Calculated properties

We ran DFT (LDA) on PtBe₅ [F-43m, #216] (compare: elements) and found that its V0 (LDA) is 8.48 Å³/atom and its LDA formation energy is -0.487 eV/atom.

We ran DFT (LDA) on K₂BaSiO₄ [I4/mcm, #140] (compare: mixture) and found that its V0 (LDA) is 15.65 Å³/atom and its LDA formation energy is -2.717 eV/atom.

When RbNdBeO₃ [P6₃/mmc, #194] (compare: mixture) is calculated with DFT (LDA) (remark: 4f levels left out), the V0 (LDA) is 15.08 Å³/atom and the LDA formation energy is -2.819 eV/atom.

We ran DFT (LDA) on Sr₄Lu₆O₁₃ [P2₁/m, #11] (compare: mixture) and found that its V0 (LDA) is 13.54 Å³/atom and its LDA formation energy is -3.618 eV/atom.